Crystal; Space group; Theory; Calculated smallest direct gap [eV]
BGaN2; P3m1; LDA; 3.244